Simulation summary

## the reaction WCl* → W* + Cl* on Si-terminated tetragonal WSi2(112) precovered with 12.1 Si per nm², 1.24 nm² cell
harmonic transition-state theory on r2SCAN+rVV10//rev-vdW-DF2 results
remark: the same calculation in rev-vdW-DF2 missed its lab check on clean surfaces' barriers; the surface itself rearranges; the layer rearranges into a higher form than its reference, and a lower one may exist
300 °C reverse rate constant per site at unit coverages, log10(k/s⁻¹): 5.6

## amorphous SiOCN with 11% H (modelled as Si40O40N18C10H14), reaction Si-O + HCl → Si-Cl + H-O of one molecule with one Si-O bond, at one 1.63 Å bond picked for a low transition state and for a low product, with the attacked Si bonded to 4 O, and the leaving O to 2 Si at an angle of 144° to the bond
r2SCAN+rVV10 results
remark: this method missed its lab check on reaction energies; the glass is a bond-switching model
ΔrE relative to the infinitely separated molecule and glass, negative if exoergic: -0.39 eV

## H_i defect in amorphous In-Sn oxide, cation ratio In:Sn = 1:1, q = +1, H attached to an O that binds Sn at 2.21 Å, In at 2.28 Å and In at 2.29 Å, with the second-nearest O 1.83 Å from H
r2SCAN results
remark: a learned potential made the glass; this method's wavenumbers just missed their lab check
O-H stretching frequency in the harmonic approximation: 3280 cm-1
bond length d(O-H): 0.988 angstrom
Bader charge of the hydrogen atom: 0.61 e

## unpassivated W(110) surface, reaction ZnEt* → Zn* + Et* (further dissociation; following ZnEt2 → ZnEt* + Et*; the grafted Zn is bonded to three W of the surface), periodic surface cell, 1.13 nm²
RPBE//r2SCAN+rVV10 results
remark: not checked against measurements
E_rxn: 0.47 eV
reaction energy to the product, at the best site found: 0.00 eV

## gas-phase abstraction reaction of SiH2I2 with NH2 to give SiHI2 and NH3
ωB97X-D3(BJ) results
ΔSr(T = 298 K, P = 1 bar): 7.0 J/(mol K)
zero-point vibrational energy contribution to the heat of reaction: 15.8 kJ mol⁻¹

## (0001) face of hexagonal-phase La2O3 after hydroxylation, with OH at an areal density of 10.0 nm⁻², C atom (in C4H10AlO; bonded to 3 H and Al) of the adsorbed product of the step O-H* + AlMe2(OiPr) → O-AlMe(OiPr)* + CH4, surface coverage 0.83 nm⁻²
r2SCAN ΔSCF on r2SCAN+rVV10 geometries results
remark: not checked against measurements; one of several forms of this termination; the surface is metastable, as it has a lower form; the product may have lower forms; a little less sure, as it converged slowly
C 1s XPS chemical shift vs. gas-phase DMAI (its C bonded to 3 H and Al): -1.93 eV
core-hole screening (final-state) term of the C 1s binding energy shift w.r.t. C with 3 H and one Al neighbors in gas-phase DMAI: -1.00 eV

## m-ZrO2, complex of an yttrium dopant on a zirconium site and a silicon dopant on a zirconium site (YZr–SiZr), charge 0, spin 1/2, about C1 symmetry, nucleus: O with 3 Zr at 2.10 to 2.22 Å and 1 O at 2.18 Å, 2.18 Å from the atom with the most spin
HSE06 results
remark: a lower, rearranged state exists
oxygen-17 hyperfine interaction tensor eigenvalue closest to zero: -0.95 MHz
¹⁷O A-tensor eigenvalue of intermediate magnitude: -1.80 MHz
largest-magnitude principal value of the ¹⁷O hyperfine tensor: -172 MHz
core-polarization contribution to the ¹⁷O isotropic hyperfine coupling constant: 49.1 MHz

## uncovered (111) face of iridium, C atom (in C5H7CuO2; bonded to H and 2 C) of the adsorbed product of the step Cu(acac)2 → Cu(acac)* + acac*, surface coverage 0.98 nm⁻²
r2SCAN ΔSCF on r2SCAN+rVV10 geometries results
remark: not checked against measurements; the product may have lower forms; the hole is probably overscreened in this small cell; a charge-transfer final state, so the main line may lie higher
XPS chemical shift of C 1s vs. C bonded to 4 H in CH4(g) (adsorbate-free surface work function added): -1.32 eV
final-state (FS) term of the C 1s CLS (ref. C bound to 4 H in CH4 gas, adsorbate-free surface WF added): -2.90 eV

## baddeleyite-type HfO2, complex of a scandium dopant on a hafnium site and a carbon dopant on an oxygen site (ScHf–CO), charge +1, spin 1, on the O site with 3 Hf at a mean 2.08 Å, about C1 symmetry, nucleus: O with 1 C at 1.32 Å, 1 Sc at 2.19 Å and 2 Hf at 2.32 to 2.76 Å, 1.32 Å from the atom with the most spin
HSE06 results
remark: the ground state is unsure
Np↑ − Np↓ in the atom's PAW sphere: 0.190 electrons

## hydroxylated anatase TiO2(001) slab with 4.7 terminally bound OH per nm² of surface, Ti atom (in C12H30N3Ti; bonded to 3 N, and to O of the surface) of the adsorbed product of the step O-H* + Ti(NEt2)4 → O-Ti(NEt2)3* + HNEt2, surface coverage 0.78 nm⁻²
r2SCAN ΔSCF on r2SCAN+rVV10 geometries results
remark: its lab check passed, but had no case like this; the real surface's full reconstruction is left out; the product may have lower forms; less sure for a transition metal in a compound
titanium 2p3/2 core-electron binding energy shift (ΔCEBE) from the same level in the substrate: -2.72 eV
Ti 2p3/2 CLS in the initial-state approximation, relative to the substrate peak: -2.86 eV
screening component of the substrate-referenced titanium 2p3/2 binding-energy shift: 0.14 eV

## gaseous Zr(vinyl)(NMe2)3, name: tris(dimethylamido)(vinyl)zirconium
G0W0@ωB97X-D3(BJ)//ωB97X-D3(BJ) results
remark: not checked against measurements
ionization energy of occupied level 13, counted from the highest, degenerate levels grouped: 17.7 eV
ionization energy of occupied level 14, counted from the highest, degenerate levels grouped: 19.7 eV
ionization energy of occupied level 15, counted from the highest, degenerate levels grouped: 22.8 eV
ionization energy of occupied level 16, counted from the highest, degenerate levels grouped: 26.9 eV
ionization energy of occupied level 17, counted from the highest, degenerate levels grouped: 35.6 eV

## α-GaN, complex of a gallium vacancy defect and an aluminum dopant on a gallium site (VGa–AlGa), total magnetic moment 3 μB for q = 0 and 2 μB for q = -1
r2SCAN results
remark: the spin is unsure; such barriers missed their lab check, and real ones can be far lower
electron capture barrier from Marcus theory (initial charge state 0): 0.72 eV
ΔEb for hole capture, q = -1 (classical, from potential energy curves along the configuration coordinate): 0.27 eV
Marcus-theory energy barrier to hole capture, initial charge -1: 0.23 eV

## wurtzite ZnO, complex of a sodium dopant on a zinc site and a sodium dopant on a zinc site (NaZn–NaZn), q = -1, S = 1/2, approximate Cs symmetry
r2SCAN on HSE06 geometries results
integrated spin density summed over all Na sites: 0.00 electrons
integrated spin density summed over all O sites: 0.90 electrons
integrated spin density summed over all Zn sites: 0.09 electrons

## tetragonal SrTiO3 (space group I4/mcm), Cd on Ti's site, net spin 1 μB at charge -1 and 0 μB at charge -2
r2SCAN results
remark: one charge is never the lowest (negative U); one charge would lose its carrier to a band; depends on the cell's size; may include a distortion of the host itself; from an extrapolated curve; such barriers missed their lab check, and real ones can be far lower
electron capture barrier from Marcus theory (initial charge state -1): 1.38 eV
ΔEb for hole capture, q = -2 (classical, from potential energy curves along the configuration coordinate): 0.13 eV
Marcus-theory energy barrier to hole capture, initial charge -2: 0.14 eV

## alpha-Al2O3 (space group R-3c), C on Al's site next to La on Al's site, charge 0, C1 symmetry, local vibrational mode: the 3rd highest of 3, mainly a stretch of O-C
r2SCAN results
remark: its lab check passed, but had no case like this
harmonic isotope shift ν(¹³C) − ν(¹²C) for substitution of the defect C atom: -8.8 cm-1
¹⁶O → ¹⁸O isotope shift of the harmonic frequency for an O atom 1.44 Å from the defect C atom: -17.7 cm-1

## β-Si3N4 (space group P63/m), S on N's site, 2c (on the threefold axis) N site, charge -1, no free-carrier scattering, 1e20 defects/cm³
HSE06 (partly with r2SCAN force constants) + T-matrix and Boltzmann transport results
remark: the same calculation in r2SCAN missed its lab check on dopants that give free carriers; the defect's scattering is probably a little low; this method makes the pure crystal's conductivity far too high
average defect scattering rate of 2 THz phonons from the force-constant difference alone: 0.52 ns⁻¹
average defect scattering rate of 3 THz phonons from the force-constant difference alone: 7.5 ns⁻¹
average defect scattering rate of 4 THz phonons from the force-constant difference alone: 9.6 ns⁻¹
average defect scattering rate of 6 THz phonons from the force-constant difference alone: 140 ns⁻¹
average defect scattering rate of 8 THz phonons from the force-constant difference alone: 140 ns⁻¹
average defect scattering rate of 12 THz phonons from the force-constant difference alone: 130 ns⁻¹

## zinc-blende SiC, beryllium dopant on a silicon site (BeSi), 3C polytype, charge 0, spin 1, about C2v symmetry, nucleus: C with 3 Si at 1.87 Å and 1 Be at 2.11 Å, with the most spin, mean of 2 alike
PBEsol on HSE06 geometries results
isotropic ¹³C hyperfine coupling constant: 19.0 MHz
dipolar ¹³C hyperfine coupling constant T (A∥ = a_iso + 2T): 15.0 MHz
spin density integrated over the atom's Voronoi cell: 0.348 electrons

## diamond (C), substitutional strontium (SrC), charge state +1, 3 unpaired electrons, free-carrier scattering neglected, defect concentration 1 × 10²⁰ cm⁻³, T = 300 K, RTA
PBEsol (partly with r2SCAN force constants) + T-matrix and Boltzmann transport results
remark: the same calculation in r2SCAN missed its lab check on dopants that give free carriers; leaves out scattering by the defect's spin or reorientation; from a small supercell, whose images affect the defect strongly
frequency at which the cumulative κL reaches 50% of its total: 11 THz
phonon MFP at 50% thermal conductivity accumulation: 130 nm

## Zn_Si defect near the interface between amorphous SiO2 and the amorphous InGaZnO4 beneath it, distance to interface 2 = 0.5 Å, in a-SiO2, O coordination number 4
HSE06 results
remark: one site in one model
net magnetic moment (spin only) in charge state -1: 1 μB
shortest interatomic distance from the Zn atom to a bonded neighbour, O, charge state -1: 1.826 angstrom
atomic charge of Zn in the intrinsic atomic orbital basis, charge state -1: 1.53 e
largest atomic Hirshfeld spin population, on O, charge state -1: 0.85 μB

## hydroxylated (101) face of α-cristobalite SiO2 with 4.9 OH nm⁻² present as single silanols, band of the Si-O stretch of O bonded to Hf and Si (mixed with the Hf-O stretch of O bonded to Hf and Si; one mode per cell) at the reacting site before the step O-HfI3* + NH3 → O-HfI2(NH2)* + HI (earlier: HfI4 binds at O-H and loses I as HI), supercell cross-section 1.6 nm²
r2SCAN+rVV10 results
remark: such values missed their lab check in r2SCAN+rVV10
band position (harmonic approximation): 1018 cm-1
vibrational wavenumber in the harmonic approximation with hydrogen exchanged for deuterium: 1019 cm-1

## amorphous Al2O3 on amorphous SiO2, O atom (bonded to 3 Al at 1.74 to 1.95 Å; 2.7 Å from the defect's centre; 3.2 Å into the amorphous Al2O3 from the interface) at an O vacancy with added 2 H (charge 0; 0.8 Å into the amorphous Al2O3 from the interface) in a stack
HSE06 ΔSCF results
remark: atoms' shifts narrowly missed their lab check; one small model of the interface
O 1s binding energy shift relative to the average inside the defect-free amorphous Al2O3: 0.19 eV

## polar orthorhombic (space group No. 29) Hf0.5Zr0.5O2 co-substituted with Al (6.25% of cation sites) and Ti (3.12% of cation sites) plus compensating O-site vacancies (1.56% of O sites), no applied stress, random alloy modelled by one Zr15Hf14Al2TiO63 SQS, single-domain, axis convention: 1 the longest axis, 3 parallel to P on the fluorite-referenced branch
r2SCAN+rVV10 results
remark: not checked against measurements; uncertain, as one strain is very soft
piezoelectric strain constant d33: -2.4 pm/V
piezoelectric strain constant d31: -6.8 pm/V
piezoelectric strain constant d32: -1.7 pm/V
piezoelectric strain constant d15: -6.8 pm/V
piezoelectric strain constant d24: 12.3 pm/V

## OOH(ads) on (CH3)3CN-precovered Mo(110) with a (CH3)3CN areal density of 2.9 × 10^14 cm⁻², cell cross-section 1.75 nm^2
RPBE//rev-vdW-DF2 results
remark: the same calculation in rev-vdW-DF2 missed its lab check on clean surfaces; an adsorbed state may be short-lived; only a state on top of the layer, and a chemisorbed one may have been missed
E_f (vs. H2O(g), H2(g)): 4.74 eV

## wurtzite AlN (space group P63mc), Ti on Al's site next to Y on Al's site, charge 0, spin 1/2, about Cs symmetry, nucleus: Al with 4 N at 1.88 to 1.92 Å, 2.99 Å from the atom with the most spin
r2SCAN on HSE06 geometries results
remark: the isotropic part lacks core polarization
a_iso(²⁷Al): 23.5 MHz
²⁷Al anisotropic hyperfine constant b (A∥ = a + 2b): 0.88 MHz